{"formula": "HoAuIn", "sg": "P6̄2m, no. 189", "xc": "r2SCAN meta-GGA", "enthalpy of formation [eV/atom]": -0.87}
{"formula": "Pd2Au3Al2", "sg": "C2/m", "xc": "r2SCAN meta-GGA", "computed band-gap energy [eV]": 0.00}
{"formula": "CaNiGa₄", "sg": "Cmcm, no. 63", "xc": "r2SCAN meta-GGA", "bulk modulus K [GPa]": 77}
{"formula": "Rb₂CaZn₂O₄", "sg": "C2/m, no. 12", "xc": "r²SCAN shifted to the HSE06 gap", "E_onset (direct absorption, α = 1/μm) [eV]": 3.62, "computed absorption onset relative to the band gap [eV]": 0.03, "E_onset (direct absorption, α = 10/μm) [eV]": 4.68, "589 nm absorption coefficient due to k-conserving transitions [per μm]": 0.00, "ideal solar conversion efficiency of a 0.5 micron thick PV cell without phonon-assisted absorption [%]": 0.8}
{"formula": "Pd₃Au₃Al", "sg": "Cmmm, no. 65", "xc": "r2SCAN meta-GGA", "aluminum electric field gradient (Vzz) [×10²¹ V/m²]": -1.11, "asymmetry parameter η of the Al EFG tensor": 0.05, "size of the Al NMR quadrupolar coupling CQ [MHz]": 3.95, "position of the highest-frequency peak in the aluminum NQR spectrum [MHz]": 1.18}
{"formula": "NaPt(SO4)2", "sg": "C2/m", "xc": "r2SCAN meta-GGA", "Pt spin moment magnitude (with SOC) [μB]": 0.53}
{"formula": "Sr2PdPt4Si3", "sg": "P-4m2", "xc": "r2SCAN meta-GGA", "average volume of strontium atoms by Bader partitioning [Å3]": 16.8, "average volume of palladium atoms by Bader partitioning [Å3]": 18.1, "average volume of platinum atoms by Bader partitioning [Å3]": 24.1, "average volume of silicon atoms by Bader partitioning [Å3]": 13.2}
{"formula": "La₃Mn₂Si₂N₃", "sg": "I4/mmm, no. 139", "xc": "r2SCAN meta-GGA", "magnetic moment [Bohr magnetons per atom]": 0.00}